ScTe2 (space group C2/m), Ti substituting for Sc, 1 in 10 by PET-OMAD-S (machine-learned potential) -> substitution energy 1.10 eV
Ba<sub>2</sub>CuGa<sub>7</sub> (space group C222), Sn on the Ga site (SnGa) (site 1 of 5), 1 out of 21 by DFT-HSE06 -> substitution energy 0.09 eV
fcc copper, Mo at a substitutional site (MoCu), 1 out of 27 by OFR2 (remark: doubtful: it includes the strain energy of another functional's geometry) -> substitution energy 2.15 eV
TiV<sub>5</sub>W<sub>2</sub> (space group I4/mmm), Zr on the Ti site (Zr<sub>Ti</sub>), 1 out of 4 by TM (remark: doubtful: it includes the strain energy of another functional's geometry) -> substitution energy 0.72 eV
Sr4PtAg (space group P4/mmm), Cd substituting for Ag, 1 in 4 by DFT-PBEsol -> substitution energy 0.21 eV
Pb<sub>8</sub>S<sub>3</sub>Se<sub>3</sub>Te<sub>2</sub> (space group Pm), In on the Pb site (InPb) (site 1 of 8), 1 out of 16 by r²SCAN+SOC (remark: doubtful: it includes the strain energy of another functional's geometry) -> substitution energy 0.33 eV
Cu<sub>3</sub>In (space group C2/m), Ga on the In site (GaIn), 1 out of 8 by DFT-r2SCAN -> substitution energy -0.37 eV
In4P3As (space group I212121), Ge substituting for As, 1 in 4 by DFT-PBEsol -> substitution energy 1.25 eV
RbPt2Se3 (space group R-3m), P substituting for Se, 1 in 12 by DFT-PBEsol -> substitution energy 0.67 eV
Zr<sub>8</sub>C<sub>3</sub>N<sub>4</sub>O (space group R-3m), Ge on the C site (GeC), 1 out of 6 by PET-OMat-S (machine-learned potential) -> substitution energy 3.58 eV
Sr3ZnPtO6 (space group R-3c), Mg substituting for Zn, 1 in 4 by r²SCAN+rVV10 -> substitution energy -2.73 eV
HfMoPt<sub>4</sub>Si<sub>6</sub> (space group Pm), Ga on the Si site (GaSi) (next to 2 Hf, 2 Mo and 2 Pt), 1 out of 12 by DFT-r2SCAN -> substitution energy 0.58 eV
TaP (tantalum phosphide) (space group I4<sub>1</sub>md), Sn on the Ta site (SnTa), 1 out of 18 by DFT-HSE06 (remark: doubtful: it includes the strain energy of another functional's geometry) -> substitution energy 5.18 eV
YScInN<sub>3</sub> (space group C2), Ti on the In site (TiIn) (site 1 of 2), 1 out of 6 by r²SCAN+rVV10 -> substitution energy -3.04 eV
ScRh<sub>6</sub>P<sub>4</sub> (space group P-6), Pt on the Rh site (PtRh) (11-fold site), 1 out of 18 by r²SCAN+SOC (remark: doubtful: it includes the strain energy of another functional's geometry) -> substitution energy 0.63 eV
Cr<sub>3</sub>Ta<sub>2</sub>NbC<sub>6</sub> (space group P3m1), Cl on the C site (ClC) (site 5 of 6), 1 out of 24 by DFT-PBEsol -> substitution energy 1.34 eV
rock-salt TaC (space group Fm-3m), In substituting for Ta, 1 in 27 by MS-PBEl (remark: doubtful: it includes the strain energy of another functional's geometry) -> substitution energy 4.91 eV
Ti<sub>2</sub>Ag (space group I4/mmm), Si on the Ag site (SiAg), 1 out of 9 by DFT-r2SCAN -> substitution energy -0.57 eV
In6AsSb5 (space group P4mm), Sn substituting for In (next to 2 In and 8 Sb), 1 in 12 by PET-MAD-S 1.6 (machine-learned potential) -> substitution energy 0.21 eV
HfTaSnS<sub>6</sub> (space group P3m1), I on the S site (IS) (site 3 of 6), 1 out of 24 by HSE06+D3(BJ) -> substitution energy 1.12 eV
BaMg<sub>2</sub>Au<sub>2</sub> (space group I4/mmm), Ag on the Au site (AgAu), 1 out of 10 by BLYP (remark: doubtful: it includes the strain energy of another functional's geometry) -> substitution energy 1.10 eV
Ti<sub>3</sub>Ag (space group P4/nmm), Au on the Ag site (AuAg), 1 out of 8 by PET-OMat-S (machine-learned potential) -> substitution energy -0.61 eV
Pb<sub>2</sub>CdS<sub>3</sub> (space group P-3m1), Te on the S site (TeS) (next to 3 Cd and 3 Pb), 1 out of 27 by AM05 (remark: doubtful: it includes the strain energy of another functional's geometry) -> substitution energy 0.59 eV
6H-barium ruthenate (space group P6<sub>3</sub>/mmc), Au on the Ru site (AuRu) (site 2 of 2), 1 out of 6 by DFT-PBEsol -> substitution energy 3.05 eV
MgAg2GeS4 (space group I-4), Pb substituting for Ge, 1 in 5 by PET-MAD-S 1.6 (machine-learned potential) -> substitution energy 1.12 eV
NaCl-type gallium nitride, Pt on the Ga site (PtGa), 1 out of 27 by DFT-HSE06 (remark: doubtful: it includes the strain energy of another functional's geometry) -> substitution energy 3.44 eV
LaMnAl<sub>3</sub> (space group R-3m), Co on the Mn site (CoMn), 1 out of 7 by DFT-r2SCAN -> substitution energy -0.74 eV
MgAuBiTe<sub>3</sub> (space group P2<sub>1</sub>/m), Cd on the Mg site (CdMg), 1 out of 4 by PBEsol+D3(BJ) (remark: doubtful: it includes the strain energy of another functional's geometry) -> substitution energy 1.07 eV
Ca<sub>2</sub>Rh<sub>3</sub>Pt (space group R-3m), Mg on the Ca site (MgCa), 1 out of 8 by DFT-HSE06 -> substitution energy 0.72 eV
body-centered cubic niobium, Fe at a substitutional site (FeNb), 1 out of 32 by WC (remark: doubtful: it includes the strain energy of another functional's geometry) -> substitution energy 0.16 eV
HfTaGe (space group I4/mmm), Si on the Ge site (SiGe), 1 out of 10 by MACE-MPA-0 (machine-learned potential) -> substitution energy -0.30 eV
Ti<sub>2</sub>Zn<sub>5</sub>Sn (space group Pbam), Cd on the Zn site (CdZn) (site 3 of 3), 1 out of 20 by DFT-PBEsol -> substitution energy 0.44 eV